brucite-type H2CoO2
functional: rev-vdW-DF2
remark: doubtful: the average over energy may be far from the value at the Fermi level itself, and can even change the other way
DOS near E_F (about ±0.2 eV): 0.918 states/eV per atom